Calculated properties

According to DFT (r2SCAN), HfTiCr$_4$ [F$\bar{4}$3m] has an optical dielectric constant (real part, 633 nm) of -9.3 and an ε″(633 nm) of 46. According to DFT (r2SCAN), Ta$_{12}$Sn$_3$Bi [Pmmm] has a D(E$_F$) of 0.97 per eV per atom.